Computed values

| Formula | Symmetry | Functional | Result |
|---|---|---|---|
| Br6 Ca1 Ti1 Tl1 | C2/c | r2SCAN+U+rVV10 | electron density-of-states effective mass 2.5 m₀; N_c at 300 K 1e+20 cm^-3; energy separation to the next conduction band of the same spin 0.00 eV; separation between E_c↑ and E_c↓ 0.65 eV; hole effective mass 4.7 m₀; hole density-of-states effective mass 4.0 m₀ |
| La3 Rb3 Te8 Zr1 | R-3m | r2SCAN+rVV10 | Te 5s electron count per atom (filled states) 1.8; centre of gravity of the occupied Te 5s states with respect to the top of the valence band -9.83 eV; Te 5p electron count per atom (filled states) 4.7; centre of gravity of the occupied Te 5p states with respect to the top of the valence band -1.46 eV |
| Mg1 Mn3 O8 Ti1 | C2/m | r2SCAN+U | elastic constant C11 294 GPa; elastic constant C12 66.8 GPa; elastic constant C13 43.4 GPa; elastic constant C22 299 GPa; elastic constant C23 38.1 GPa; elastic constant C33 125 GPa |
| Au1 La2 Rb1 S4 | Cmcm | r2SCAN+rVV10 | EFG V_zz (Rb) 0.90 ×10²¹ V/m²; EFG asymmetry parameter η at the Rb site 0.53; unsigned quadrupole coupling constant (QCC) of Rb 2.89 MHz; highest pure quadrupole resonance frequency of rubidium 1.51 MHz; EFG V_zz (La) 3.18 ×10²¹ V/m²; EFG asymmetry parameter η at the La site 0.52 |
| Cd1 Mn2 O6 Sn1 | R3 | r2SCAN+U | energy above the hull (EAH) 50 meV atom⁻¹; calculated density 6.30 g/cm^3; ΔH_f (incl. SOC) -1.833 eV atom⁻¹ |
| pyrite-type RhS2 | - | r²SCAN | largest sphere-integrated spin magnetisation 0.35 Bohr magnetons |
| Ba1 Ni1 O4 Sr1 | I4mm | r2SCAN+U | Ni magnetic moment 0.96 Bohr magnetons |
| AgHf2(PO4)3 | R-3c | r²SCAN | Bader partial charge averaged over Ag sites 0.77 e; Bader partial charge averaged over Hf sites 2.86 e; Bader partial charge averaged over P sites 3.92 e; Bader partial charge averaged over O sites -1.52 e |